[GGA-PBEsol] LaAlBr6 in Fm-3m, cubic: minimum optical phonon frequency ω_min at the Γ point (imaginary modes negative) = -31.47 cm^-1
[MACE-MPA-0 (machine-learned potential)] Sc2AlIn3Se6 in Cm, monoclinic: Hill shear modulus = 17.82 GPa, Young's modulus (Voigt–Reuss–Hill average) = 45.80 GPa, maximum zone-centre phonon frequency ω_max of the modelled cell = 260.1 cm^-1, ΔH_mix relative to ScInSe2 (R3m) and AlInSe2 (R3m) = 17.07 meV atom⁻¹, Poisson's ratio (Hill) = 0.285, polycrystalline P-wave velocity = 3.410 km/s
[HSE12s] CsNaCrCl6 in P312, trigonal, using the CsNaMoCl6 cell parameters: calculated energy band gap = 0.00 eV
[r2SCAN+D3(BJ)-ATM] BaSrAu4 in C2/m, monoclinic: average volume per atom = 26.4 A^3/atom